Compound & Space group & Case & Theory & Result \\
\hline
Cr5B2 & I4/mcm & - & r²SCAN & ρ$_{calc}$ 6.62 g/cm^3; decomposition energy (negative if stable) 183 meV atom⁻¹; E$_{coh}$ per atom 4.32 eV per atom; DOS(E$_{F}$) 0.67 per eV per atom \\
MgCd$_{2}$Ge$_{3}$P$_{6}$ & I$\bar{4}$2d & light: 520, lifetime: 1, gap: HSE06, bands: semilocal & AMSET (on r2SCAN's bands) & μ$_{e}$ in the photovoltaic cell 487.4 cm²/(V s); μ$_{p}$ in the cell 319.9 cm²/(V s) \\
TaVWCrAgAl & P4mm & - & r²SCAN & cell volume per atom 16 Å3/atom \\
In$_{2}$V$_{3}$Mo$_{6}$S$_{18}$ & P$\bar{1}$ & - & r²SCAN & cell volume per atom 22 Å3/atom \\
BeMn2F6 & Ccce & - & r2SCAN+U & maximum local moment m$_{max}$ 4.28 Bohr magnetons; saturation magnetisation μ_0M_s 0.00 T; energy gain of the FM state over the most stable alternative spin configuration -7 meV per magnetic atom \\
GaNbWO$_{6}$ & P$\bar{1}$ & - & r²SCAN & ρ$_{calc}$ 7.56 g/cm^3; decomposition energy (negative if stable) 38 meV atom⁻¹; E$_{coh}$ per atom 6.18 eV per atom \\
lithium aluminum nitride (Li$_{3}$AlN$_{2}$) & Ia$\bar{3}$ & - & r²SCAN & bulk modulus 112 GPa \\
Sc$_{4}$MoN$_{4}$ & P4/nmm & - & r²SCAN & cell volume per atom 12 Å3/atom \\
CuHgPCl & I41/amd & - & r2SCAN+rVV10 & total magnetic moment per atom 0.0 μ_B/atom \\
rock-salt MnN & Fm-3m & - & r2SCAN with spin-orbit coupling in second variation & orbital magnetic moment of the most magnetic atom (r2SCAN) -0.009 Bohr magnetons \\
LaRhCuZn & Pmma & - & r2SCAN+rVV10 & ρ$_{calc}$ 8.63 g/cm^3; decomposition energy (negative if stable) 122 meV atom⁻¹; E$_{coh}$ per atom 4.37 eV per atom; DOS(E$_{F}$) 0.61 per eV per atom \\
Li$_{8}$AgBi$_{3}$ & P6$_{3}$/mcm & - & r2SCAN+rVV10 & cell volume per atom 21 Å3/atom \\